DFT results

Q: What does LAK give for ZrTa5Pt2 (space group P-4m2)?
A: The electronic DOS in a window of about ±0.2 eV centered on the Fermi energy is 0.709 states/eV per atom.